First-principles data

- AlN(0001), with three F for every four top Al atoms, surface Al atom (bonded to 3 N and F; 1.8 Å below the adsorbate-free surface's top heavy atom; one of 2 alike) beside intact adsorbed PH3, coverage 1.00 per nm²: HSE06 ΔSCF on r2SCAN+rVV10 geometries (remark: its lab check passed, but had no case like this; the slab has an unscreened polarization field; the slab's own field lowers the top's lines by roughly 0.55 eV against the substrate's; a bond of the surface opens) XPS chemical shift of Al 2p3/2 from the substrate component 0.94 eV